DFT results

When CrS2 [P-3m1] is calculated with PBEsol+DMFT, the largest local d moment surviving at long times in the paramagnet is 0.844 μB, the largest instantaneous d-shell magnetic moment is 2.181 μB and the mass enhancement m*/m is 1.899.
We ran PBEsol+DMFT on Fe substituting for Co in MgCo2P2 [I4/mmm] (1 in 10) and found that its largest local d moment surviving at long times in the paramagnet is 0.224 μB and its largest instantaneous d-shell magnetic moment is 1.642 μB.
When a (111)-oriented film of Pd<sub>3</sub>V (about 11 Å thick) is calculated with PBEsol+DMFT, the largest local d moment surviving at long times in the paramagnet is 2.460 μB and the largest instantaneous d-shell magnetic moment is 2.860 μB.
We ran PBEsol+DMFT on Pt<sub>5</sub>MnP [P4/mmm] and found that its largest local d moment surviving at long times in the paramagnet is 4.166 μB and its largest instantaneous d-shell magnetic moment is 4.244 μB.
When the (11-20) surface of Be6NiZn [R-3m] (5.5 Å film) is calculated with PBEsol+DMFT, the largest local d moment surviving at long times in the paramagnet is 0.045 μB, the largest instantaneous d-shell magnetic moment is 0.864 μB and the mass enhancement m*/m is 1.054.
When a neutral N interstitial in PtNi6Ge [P-6m2] (24-atom cell) is calculated with PBEsol+DMFT, the largest local d moment surviving at long times in the paramagnet is 0.238 μB and the largest instantaneous d-shell magnetic moment is 1.041 μB.
We ran PBEsol+DMFT on a neutral Ni vacancy (site 2 of 3) in Y2MnNi4P3 [P-4m2] (40-atom cell) and found that its largest local d moment surviving at long times in the paramagnet is 3.505 μB and its largest instantaneous d-shell magnetic moment is 3.659 μB.
We ran PBEsol+DMFT on Lu<sub>Ti</sub> in hexagonal TiB<sub>2</sub> (1 in 8) and found that its largest local d moment surviving at long times in the paramagnet is 0.043 μB and its largest instantaneous d-shell magnetic moment is 1.548 μB.